Simulation summary

Q: What does RPBE//rev-vdW-DF2 give for Ru(C2H5)Cp(CO) adsorbed on Ru(10-11) (remark: the same calculation in rev-vdW-DF2 missed its lab check; a bond is so stretched that an adsorbate may be little more than its pieces)?
A: The energy of formation from Ru(s), CH4(g), H2O(g) and H2(g) is 8.88 eV.